Simulation summary

formula  symmetry  system  theory  result
Rh₈Ge  I4/mmm, no. 139  -  optB88-vdW  density of electronic states g(E) within roughly 0.2 eV on either side of the Fermi level 1.506 states/eV per atom
Mo₃Sb  Pm-3n, no. 223  +2% biaxial strain in the (001) plane  DFT (PBEsol)  density of electronic states g(E) within roughly 0.2 eV on either side of the Fermi level 0.721 states/eV per atom; E(ε) − E(0) 17.06 meV/atom; half-trace of the in-plane stress tensor (compression negative) 8.274 GPa
Au₅Pd  C2/m, no. 12  -  DFT-LDA  density of electronic states g(E) within roughly 0.2 eV on either side of the Fermi level 0.299 states/eV per atom
AlW₂V₃  P4/mmm, no. 123  -  HSE06 hybrid DFT  density of electronic states g(E) within roughly 0.2 eV on either side of the Fermi level 0.479 states/eV per atom; shear modulus (VRH average) 86.60 GPa; isotropic Young's modulus in the Voigt–Reuss–Hill (VRH) scheme 229.7 GPa; C11 380.2 GPa; C12 169.2 GPa; C13 136.5 GPa
ZrSc₂Cd  P4/mmm, no. 123  +0.75% biaxial strain in the (001) plane  HSE06 hybrid DFT  density of electronic states g(E) within roughly 0.2 eV on either side of the Fermi level 0.544 states/eV per atom; average band velocity magnitude at E_F 3.739 10⁵ m/s
PtIr₃Nb₄  P2/m, no. 10  -  SG4  density of electronic states g(E) within roughly 0.2 eV on either side of the Fermi level 0.792 states/eV per atom
ordered ScTe₀.₇₅Se₀.₂₅  Cmmm, no. 65  -2.4% uniaxial strain along [100]  r2SCAN meta-GGA  density of electronic states g(E) within roughly 0.2 eV on either side of the Fermi level 0.599 states/eV per atom; E(ε) − E(0) 3.041 meV/atom; σ_uniaxial (tensile > 0) -1.766 GPa
AgNiY  Pmma, no. 51  -  r2SCAN meta-GGA  density of electronic states g(E) within roughly 0.2 eV on either side of the Fermi level 0.719 states/eV per atom
AgCoTi₄  P4/mmm, no. 123  -  WC  density of electronic states g(E) within roughly 0.2 eV on either side of the Fermi level 0.661 states/eV per atom; electron spin polarization in an energy window around E_F -0.34 %; largest on-site spin moment 0.467 μB; MAE (positive for easy axis) -0.001 meV/atom; magnetocrystalline anisotropy energy density (positive for an easy axis) -0.007 MJ/m³; orbital moment m_orb of the most strongly magnetic element 0.019 μB
Al₅Sc₄Mg  P4/mmm, no. 123  +1.5% biaxial strain in the (001) plane  r2SCAN+D3(BJ)  density of electronic states g(E) within roughly 0.2 eV on either side of the Fermi level 0.503 states/eV per atom; E(ε) − E(0) 1.585 meV/atom; half-trace of the in-plane stress tensor (compression negative) 0.955 GPa
CuHfZr  I4mm, no. 107  -  WC  density of electronic states g(E) within roughly 0.2 eV on either side of the Fermi level 0.561 states/eV per atom; average band velocity magnitude at E_F 3.857 10⁵ m/s
Ga₃BP₂Sb₂  Cm, no. 8  -  SG4  density of electronic states g(E) within roughly 0.2 eV on either side of the Fermi level 0.073 states/eV per atom